formula; symmetry; theory; result
hexagonal intermetallic Sc₂Fe₃Ir; P6₃/mmc, hexagonal; r²SCAN; "elastic constant C11 226 GPa; elastic constant C12 82.9 GPa; elastic constant C13 69.8 GPa; elastic constant C33 255 GPa; elastic constant C44 69.0 GPa"
rhombohedral intermetallic Y₂Ni₃Ru; R3̄m, rhombohedral; r²SCAN; "elastic constant C11 204 GPa; elastic constant C12 110 GPa; elastic constant C13 104 GPa; elastic constant C33 222 GPa; elastic constant C44 47.0 GPa; elastic constant C14 12.3 GPa"
monoclinic intermetallic Fe₄NiPt₃; C2/m, monoclinic; r²SCAN; elastic constant C46 -12.9 GPa
hexagonal platinum tin antimonide Pt₂SnSb; P6̄m2, hexagonal; r²SCAN; "elastic constant C11 190 GPa; elastic constant C12 128 GPa; elastic constant C13 97.5 GPa; elastic constant C33 273 GPa; elastic constant C44 44.7 GPa"
orthorhombic intermetallic La₂Ag₅Al₅; Pmmm, orthorhombic; r²SCAN; "elastic constant C44 46.4 GPa; elastic constant C55 54.7 GPa; elastic constant C66 55.5 GPa"
Sr3Ir4Zn2; C2/m; r²SCAN; "elastic constant C11 122 GPa; elastic constant C12 36.8 GPa; elastic constant C13 56.6 GPa; elastic constant C22 195 GPa; elastic constant C23 85.4 GPa; elastic constant C33 173 GPa"
Cu2HgSnSe3S; Cm; r²SCAN; elastic constant C46 -0.2 GPa
orthorhombic C₅H₆Br₂N₂; Cmce, orthorhombic; r2SCAN+rVV10; "elastic constant C11 20.5 GPa; elastic constant C12 3.8 GPa; elastic constant C13 2.3 GPa; elastic constant C22 46.7 GPa; elastic constant C23 18.8 GPa; elastic constant C33 34.2 GPa"
tetragonal intermetallic Y₃RhPd₂; P4/mmm, tetragonal; r²SCAN; "elastic constant C11 138 GPa; elastic constant C12 93.5 GPa; elastic constant C13 76.1 GPa; elastic constant C33 155 GPa; elastic constant C44 32.8 GPa; elastic constant C66 31.7 GPa"
CuZn(SO4)2; P21/c; r²SCAN; elastic constant C46 -2.3 GPa
triclinic C₆H₁₂N₂O₅S; P1̄, triclinic; r2SCAN+rVV10; "elastic constant C44 10.5 GPa; elastic constant C55 10.0 GPa; elastic constant C66 10.1 GPa; elastic constant C14 2.6 GPa; elastic constant C15 5.1 GPa; elastic constant C16 -5.5 GPa"
BaCu2(PO4)2; P-1; r²SCAN; "elastic constant C24 -13.6 GPa; elastic constant C25 -1.2 GPa; elastic constant C26 -8.0 GPa; elastic constant C34 9.4 GPa; elastic constant C35 0.8 GPa; elastic constant C36 -3.3 GPa"
AgZnF6; P-31c; r²SCAN; "elastic constant C11 60.2 GPa; elastic constant C12 23.6 GPa; elastic constant C13 36.1 GPa; elastic constant C33 94.0 GPa; elastic constant C44 40.1 GPa; elastic constant C15 1.2 GPa"
Ta3WB4; Amm2; r²SCAN; "elastic constant C11 593 GPa; elastic constant C12 200 GPa; elastic constant C13 165 GPa; elastic constant C22 542 GPa; elastic constant C23 187 GPa; elastic constant C33 597 GPa"
monoclinic Y₄IrSeS₂; P2/m, monoclinic; r²SCAN; "elastic constant C11 124 GPa; elastic constant C12 49.4 GPa; elastic constant C13 55.4 GPa; elastic constant C22 139 GPa; elastic constant C23 56.0 GPa; elastic constant C33 120 GPa"
M-type LuTaO4; C2/c; r²SCAN; "elastic constant C44 63.8 GPa; elastic constant C55 108 GPa; elastic constant C66 68.4 GPa; elastic constant C15 6.0 GPa; elastic constant C25 -9.5 GPa; elastic constant C35 -23.4 GPa"
monoclinic intermetallic Sc₂CoGa₂; C2/m, monoclinic; r²SCAN; elastic constant C46 10.1 GPa
Mg3RhSn; Cmcm; r²SCAN; "elastic constant C11 125 GPa; elastic constant C12 36.8 GPa; elastic constant C13 63.1 GPa; elastic constant C22 133 GPa; elastic constant C23 54.6 GPa; elastic constant C33 92.0 GPa"
orthorhombic intermetallic Y₂NiPd; Pmc2₁, orthorhombic; r²SCAN; "elastic constant C11 114 GPa; elastic constant C12 86.9 GPa; elastic constant C13 80.5 GPa; elastic constant C22 120 GPa; elastic constant C23 58.4 GPa; elastic constant C33 102 GPa"
Ta2Co2Al; P4/mbm; r²SCAN; "elastic constant C11 294 GPa; elastic constant C12 152 GPa; elastic constant C13 144 GPa; elastic constant C33 328 GPa; elastic constant C44 121 GPa; elastic constant C66 106 GPa"
Heusler TmAu2In; Fm-3m; r²SCAN; "elastic constant C11 123 GPa; elastic constant C12 100 GPa; elastic constant C44 40.5 GPa"
rhombohedral GeNb₂O₆; R3, rhombohedral; r²SCAN; "elastic constant C11 162 GPa; elastic constant C12 71.6 GPa; elastic constant C13 7.8 GPa; elastic constant C33 114 GPa; elastic constant C44 38.9 GPa; elastic constant C14 2.3 GPa"
cubic intermetallic Sc₄AgAl₁₂; Im3̄m, cubic; r²SCAN; "elastic constant C11 170 GPa; elastic constant C12 52.2 GPa; elastic constant C44 55.6 GPa"
Mn3ZnGa2; P4/mmm; r²SCAN; "elastic constant C11 156 GPa; elastic constant C12 36.6 GPa; elastic constant C13 76.4 GPa; elastic constant C33 120 GPa; elastic constant C44 81.6 GPa; elastic constant C66 70.4 GPa"